Calculated properties

compound & symmetry & method & electron work function [eV] \\
\hline
Th$_{5}$Rh$_{2}$ (110) surface & C2/c & r²SCAN & 3.04 \\